A Ga atom (bonded to 4 O; 2.76 Å from the defect) at interstitial H (charge -1; as H on metal; nearest metals Ga at 1.6 Å, Ga at 1.8 Å, Ga at 2.8 Å, Ga at 2.9 Å and Ga at 3.0 Å) in amorphous Ga2O3 was studied in r2SCAN (remark: not checked against measurements; a learned potential made the glass; usually not the lowest form at this charge; without the cell's charged background, about 0.2 eV higher per unit of positive charge; with the core hole its sign may differ), where its initial-state Ga 1s core-level binding energy shift relative to the Ga average in the defect-free film equals -0.06 eV and its ΔEB(Ga 1s, initial state) with respect to the same site in the defect-free cell equals -0.27 eV. A Ga atom (bonded to 5 O; 3.49 Å from the defect) at an O vacancy holding two H (charge +2; as one H on metal and a hydroxyl; the missing O was bonded to 2 Ga and 1 Zn; nearest metals Ga at 1.5 Å, Zn at 2.4 Å, Ga at 2.5 Å, Zn at 3.1 Å and Zn at 3.3 Å) in amorphous Ga-Zn-O with Ga:Zn = 1:1 was studied in r2SCAN (remark: not checked against measurements; a learned potential made the glass; without the cell's charged background, about 0.2 eV higher per unit of positive charge; with the core hole its sign may differ), where its initial-state Ga 1s core-level binding energy shift relative to the Ga average in the defect-free film equals 0.18 eV and its ΔEB(Ga 1s, initial state) with respect to the same site in the defect-free cell equals 0.11 eV. A Ga atom (bonded to 5 O; 3.44 Å from the defect) at an O vacancy (charge 0; the missing O was bonded to 2 Ga and 1 Zn; nearest metals Ga at 1.4 Å, Ga at 1.5 Å, Zn at 2.1 Å, Zn at 3.1 Å and Ga at 3.1 Å) in amorphous Ga-Zn-O with Ga:Zn = 2:1 was studied in r2SCAN (remark: not checked against measurements; a learned potential made the glass; with the core hole its sign may differ), where its initial-state Ga 1s core-level binding energy shift relative to the Ga average in the defect-free film equals 0.16 eV and its ΔEB(Ga 1s, initial state) with respect to the same site in the defect-free cell equals 0.06 eV.